First-principles data

α-quartz SiO2(10-10), vicinal silanol density 7.6 nm⁻², band of the O-H stretch of weakly hydrogen-bonded OH bonded to Si (one mode per cell) at the reacting site before the step O-H* + SiMe3(NMe2) → O-SiMe3* + HNMe2, lateral cell size 1.3 nm² by HSE06-D3(BJ) (remark: such values missed their lab check in r2SCAN+rVV10) -> harmonic wavenumber 3704 cm-1